Mg3SeTe2 in C222 by r²SCAN → cell volume per atom 28 Å³ per atom
tetragonal ordered GaAs₀.₅Sb₀.₅ in #115, at 0.5 gigapascals by GGA-PBEsol → cell volume per atom 25 Å³ per atom
trigonal SbB₂As₃ in #164 by PBE+D3(BJ) → cell volume per atom 17 Å³ per atom
tetragonal Cd₂MgTe₃ in #119 by GGA-PBE → cell volume per atom 35 Å³ per atom